DFT results

DD-r2SCAN run on β-trisilicon tetranitride, vanadium replacing silicon, net spin 1 μB at charge 0 and 2 μB at charge -1 (remark: such values missed their lab check) finished: lattice relaxation energy in charge state 0, starting from the relaxed structure of charge state -1 = 0.83 eV, Huang–Rhys S of the final charge state 0 after a vertical transition at the geometry of charge state -1 = 10, effective harmonic phonon energy of the q = 0 potential energy curve in the 0/-1 configuration coordinate diagram = 73 meV, lattice relaxation energy in charge state -1, starting from the relaxed structure of charge state 0 = 0.85 eV, Huang–Rhys S of the final charge state -1 after a vertical transition at the geometry of charge state 0 = 11, effective harmonic phonon energy of the q = -1 potential energy curve in the 0/-1 configuration coordinate diagram = 71 meV